DFT results

Formula; Case; Functional; Remark; Δ_rG(25 °C) [kJ mol⁻¹]
reaction between NH₂OH and Ga(OH)₂(NHGa(OH)₂(H₂O))(H₂O) in water yielding Ga(OH)₂(ONH₂)(H₂O) and Ga(OH)₂(NH₂)(H₂O); 1 M undissociated species in pure water, implicit solvent only; r²SCAN-D4/SMD//B3LYP-D4; checked against only a few measurements; -35.5
aqueous reaction with reactants H₂O and Si(GeH₃)₂(SiH₃)(SiH₂OH) and products SiH₂(OH)₂ and SiH(GeH₃)₂(SiH₃); 1 M undissociated species in pure water, implicit solvent only; DLPNO-CCSD(T)/CBS//B3LYP-D4 plus ωB97M-V/SMD solvation; checked against only a few measurements; -98.4